Within r²SCAN+SOC, CoIrPt6 [I4/mmm] is found to have an orbital moments (spins along c, Co) of 0.049 μB, an orbital moments (spins along c, Ir) of 0.096 μB, an orbital moments (spins along a, Co) of 0.033 μB and an orbital moments (spins along a, Ir) of 0.044 μB.

RbLiMnBr4 [P2_1/m] was studied in r²SCAN+SOC, where its orbital moments (spins along [−0.48 0 1], Mn) equals 0.016 μB and its orbital moments (spins along b, Mn) equals 0.014 μB.

Zr3Fe2Co [P4/mmm] was studied in r²SCAN+SOC, where its orbital moments (spins along c, Fe) equals 0.038 μB and its orbital moments (spins along a, Fe) equals 0.040 μB.

TaNbMnB4 [Imm2] was studied in r²SCAN+SOC, where its orbital moments (spins along a, Ta) equals 0.013 μB, its orbital moments (spins along c, Ta) equals 0.006 μB and its orbital moments (spins along c, Mn) equals 0.038 μB.

Sc3MnZn2 [P4/mmm] was studied in r²SCAN+SOC, where its orbital moments (spins along c, Mn) equals 0.012 μB and its orbital moments (spins along a, Mn) equals 0.012 μB.

FeNiZn2 [P4/mmm] was studied in r²SCAN+SOC, where its orbital moments (spins along c, Fe) equals 0.060 μB and its orbital moments (spins along a, Fe) equals 0.067 μB.

Within r²SCAN+SOC, VNiAu [I4mm] is found to have an orbital moments (spins along c, Au) of -0.002 μB, an orbital moments (spins along a, V) of -0.007 μB and an orbital moments (spins along a, Au) of 0.007 μB.

K2CrSe3 [C2/c] was studied in r²SCAN+SOC, where its orbital moments (spins along b, Cr) equals -0.023 μB and its orbital moments (spins along [0.60 0 1], Cr) equals 0.012 μB.

Cd3Mn2Te5 [I-4m2] was studied in r²SCAN+SOC, where its orbital moments (spins along c, Mn) equals 0.026 μB and its orbital moments (spins along [110], Mn) equals 0.025 μB.

Within r²SCAN+SOC, CrFe2Pt9 [P4/mmm] is found to have an orbital moments (spins along c, Cr) of 0.064 μB, an orbital moments (spins along c, Fe) of 0.056 μB, an orbital moments (spins along a, Cr) of 0.065 μB and an orbital moments (spins along a, Fe) of 0.067 μB.

Within r²SCAN+SOC, MnFe3Pd12 [P4/mmm] is found to have an orbital moments (spins along c, Mn) of 0.013 μB and an orbital moments (spins along a, Mn) of 0.013 μB.

Within r²SCAN+SOC, ScCrMn [I2_12_12_1] is found to have an orbital moments (spins along c, Cr) of -0.014 μB, an orbital moments (spins along c, Mn) of 0.006 μB, an orbital moments (spins along b, Cr) of -0.017 μB and an orbital moments (spins along b, Mn) of 0.009 μB.

Within r²SCAN+SOC, MnCrO3 [P-1] is found to have an orbital moments (spins along [0.37 0.48 1], Mn) of -0.002 μB and an orbital moments (spins along [0.37 0.48 1], Cr) of -0.023 μB.

Fe [Cmcm] was studied in r²SCAN+SOC, where its orbital moments (spins along b, Fe) equals 0.047 μB and its orbital moments (spins along a, Fe) equals 0.051 μB.

TiCoIrAl [F-43m] was studied in r²SCAN+SOC, where its orbital moments (spins along c, Co) equals 0.027 μB, its orbital moments (spins along c, Ir) equals 0.018 μB, its orbital moments (spins along a, Co) equals 0.029 μB and its orbital moments (spins along a, Ir) equals 0.007 μB.

Within r²SCAN+SOC, Pd12PtCu3 [P4/mmm] is found to have an orbital moments (spins along c, Pt) of 0.099 μB and an orbital moments (spins along a, Pt) of 0.197 μB.

FePd14Zn [Amm2] was studied in r²SCAN+SOC, where its orbital moments (spins along a, Fe) equals 0.065 μB and its orbital moments (spins along b, Fe) equals 0.067 μB.

FeCo2SnN [P4/mmm] was studied in r²SCAN+SOC, where its orbital moments (spins along a, Sn) equals 0.002 μB.

Fe6NiPd5 [Immm] was studied in r²SCAN+SOC, where its orbital moments (spins along b, Ni) equals 0.049 μB and its orbital moments (spins along c, Ni) equals 0.052 μB.

CrCoRu [P2_1/m] was studied in r²SCAN+SOC, where its orbital moments (spins along [104], Cr) equals -0.006 μB, its orbital moments (spins along [104], Ru) equals 0.035 μB and its orbital moments (spins along b, Ru) equals 0.033 μB.

Within r²SCAN+SOC, FePt5 [Amm2] is found to have an orbital moments (spins along c, Fe) of 0.065 μB and an orbital moments (spins along a, Fe) of 0.064 μB.

Within r²SCAN+SOC, VCo2Rh [P4/mmm] is found to have an orbital moments (spins along a, Rh) of 0.010 μB.

MnIr3 [I4/mmm] was studied in r²SCAN+SOC, where its orbital moments (spins along [110], Mn) equals 0.072 μB.

Na2MnF4 [Pbam] was studied in r²SCAN+SOC, where its orbital moments (spins along c, Mn) equals 0.002 μB and its orbital moments (spins along a, Mn) equals 0.002 μB.